r2SCAN+rVV10 gives Cu₃GeS₄ [I-42m, tetragonal] an E_form of -0.43 eV per atom.
HSE06 predicts that Mg4Sb2O9 [P-3c1] has an E_form of -2.21 eV per atom.
r2SCAN+rVV10 gives PdGeTe₄ [P2/m, monoclinic] an E_form of -0.17 eV per atom.
r2SCAN predicts that PbCuSc [P6₃mc, hexagonal] has an E_form of -0.39 eV per atom.
r2SCAN+rVV10 predicts that RbHgNO₃Cl₂ [P6₃/mmc, hexagonal] has an E_form of -1.01 eV per atom.
rev-vdW-DF2 gives NaZr3Te6 [P-31m] an E_form of -0.91 eV per atom.
r2SCAN predicts that SnBaS₂ [P2₁/c, monoclinic] has an E_form of -1.51 eV per atom.
r2SCAN gives 6H-perovskite Ru₂BiBa₃O₉ an E_form of -2.04 eV per atom.
r2SCAN predicts that Nb10Ge6C [P-31m] has an E_form of -0.61 eV per atom.
r2SCAN+rVV10 predicts that Na3Ca3AlSb4 [P63mc] has an E_form of -0.87 eV per atom.
r2SCAN gives WAl [P4/nmm] an E_form of -0.12 eV per atom.
r2SCAN predicts that CuTa₈Zr₇C₁₆ [P-1, triclinic] has an E_form of -0.72 eV per atom.
r2SCAN predicts that Al₂Sc₄O₉ [P2₁/c, monoclinic] has an E_form of -3.59 eV per atom.
HSE06 predicts that ordered Sc₁.₅Al₀.₅N [P6₃/mmc, hexagonal] has an E_form of -1.51 eV per atom.
r2SCAN+rVV10 predicts that GaCdON [Pca2₁, orthorhombic] has an E_form of -0.96 eV per atom.
HSE06 predicts that ordered Cd₀.₅Zn₀.₅S [P-4m2, tetragonal] has an E_form of -0.86 eV per atom.
r2SCAN+rVV10 predicts that In₂Te₂Se [Cc, monoclinic] has an E_form of -0.49 eV per atom.
r2SCAN predicts that Ni₂₁La₂B₆ [Fm-3m, cubic] has an E_form of -0.24 eV per atom.
r2SCAN+rVV10 gives Pb15CoTe24 [P1] an E_form of -0.28 eV per atom.
r2SCAN gives YGe2 [Cmmm] an E_form of -0.61 eV per atom.
r2SCAN predicts that PrTlS₂ [R-3m, rhombohedral] has an E_form of -1.67 eV per atom.
r2SCAN gives RhTa₈ [R-3, rhombohedral] an E_form of -0.14 eV per atom.
r2SCAN+rVV10 gives IrLa₄Te₃ [Cmmm, orthorhombic] an E_form of -1.56 eV per atom.
r2SCANh predicts that LuBi15O24 [P1] has an E_form of -1.38 eV per atom.